First-principles data

When interfacial Ni in the Mo(110)/Ti-TiN(111) coincidence interface (Ti-terminated TiN) (solute coverage 1 atom per 0.98 nm², 14:13 coincidence cell, 0.8° rotation, TiN strained 0.2% and -2.7%) is calculated with RPBE (remark: not checked against measurements; an idealized interface, with no sites tried inside the TiN), the segregation energy from a substitutional site in bulk Mo (negative if bound) (most stable site) is -0.42 eV.
We ran DFT (PBEsol) on Pt at the Σ9 symmetric tilt boundary with GB plane (114) and tilt axis [1-10] in bcc Mo (one solute per 0.84 nm² of boundary area) (remark: the same calculation in r2SCAN missed its lab check) and found that its segregation energy from a substitutional site in bulk Mo (negative if bound) (most stable site) is -1.31 eV.